With PBE, we obtain for L11 CoPt ((10$\bar{1}$1)-layered antiferromagnetic order) (remark: doubtful: it includes the strain energy of another functional's geometry) a relative energy (reference: run with ferromagnetic initial moments) of 203.9 meV per Co atom.

With LDA, we obtain for CoAl (cobalt aluminide) (space group R$\bar{3}$m) (spin-unpolarized) (remark: doubtful: it includes the strain energy of another functional's geometry) a relative energy (reference: run with ferromagnetic initial moments) of -13.83 meV per Co atom.

With LDA, we obtain for antiperovskite Co$_{3}$InN (spin-unpolarized) (remark: doubtful: it includes the strain energy of another functional's geometry) a relative energy (reference: run with ferromagnetic initial moments) of 14.10 meV per Co atom.

Calculations on MgCo$_{2}$ (space group P6$_{3}$/mmc) (spin-unpolarized) with LDA yield a relative energy (reference: run with ferromagnetic initial moments) of 14.87 meV per Co atom.

Calculations on WCoGe (space group P-62m) (no spin) with r²SCAN (remark: doubtful: it includes the strain energy of another functional's geometry) yield a relative energy (reference: run with ferromagnetic initial moments) of 131.0 meV per Co atom.

Calculations on Co$_{2}$OS (space group R$\bar{3}$m) (spin-unpolarized) with r²SCAN (remark: doubtful: it includes the strain energy of another functional's geometry) yield a relative energy (reference: run with ferromagnetic initial moments) of 216.4 meV per Co atom.

Calculations on CoZn (space group P6/mmm) (spin-unpolarized) with WC (remark: doubtful: it includes the strain energy of another functional's geometry) yield a relative energy (reference: run with ferromagnetic initial moments) of 133.2 meV per Co atom.

Calculations on Ba$_{2}$CoS$_{2}$Br$_{2}$ (space group I4/mmm) (spin-unpolarized) with PBE yield a relative energy (reference: run with ferromagnetic initial moments) of 321.9 meV per Co atom.